Cs2MgS3 (Cc); DFT-HSE06; theoretical E_gap 3.4 eV
Na2MoO4 (Pnma); DFT-r2SCAN; formation enthalpy -2.2 eV/atom; vs measured: Na2MoO4 (Fd-3m): formation enthalpy = -1467.7 kJ/mol
MgGa2S4 (R-3m); HSE06+D3; formation enthalpy -1.1 eV/atom
ZnGeTe2 (P3m1); DD-RSH-CAM with spin-orbit coupling; theoretical E_gap 1.3 eV
Ca4MgTe3Se2 (Cm); DFT-r2SCAN; formation enthalpy -1.9 eV/atom
K3Co12Ge2As34 (C2/m); DFT-r2SCAN; V/N 17 Å^3/atom
(1 0 1) Ca2TaN3 surface (C2/c); DFT-r2SCAN; surface energy σ 1.2 J/m2
Sc11V8C19 (R3m); DFT-r2SCAN; shear modulus of elasticity 109 GPa; elastic modulus 270 GPa